With HSE06, we obtain for antisite N on the Ga sublattice in hexagonal gallium(III) nitride (charge -2, spin 1, about C1 symmetry, nucleus: Ga with 4 N at 1.84 to 2.01 Å, 2.79 Å from the atom with the most spin) (remark: the state is in doubt; the ground state is unsure; the isotropic part lacks core polarization) a principal value of A(⁶⁹Ga) closest to zero of -9.99 MHz, a ⁶⁹Ga principal hyperfine coupling constant (second largest in magnitude) of -12.0 MHz and a principal value of A(⁶⁹Ga) with the greatest magnitude of -12.1 MHz.